RuCl2(CO)3 adsorbed on Ru/Si-terminated CsCl-type RuSi(110) precovered with 14.4 Si per nm² (lateral cell area: 0.97 nm²) was studied in rev-vdW-DF2 (remark: the surface itself rearranges), where its smallest bond length between Ru of the adsorbate and Si of the surface equals 2.49 Å, its smallest bond length between Cl of the adsorbate and Si of the surface equals 2.55 Å, its longest intra-adsorbate Ru-C bond length equals 1.99 Å, its longest intra-adsorbate C-O bond length equals 1.15 Å and its longest intra-adsorbate Ru-Cl bond length equals 2.47 Å.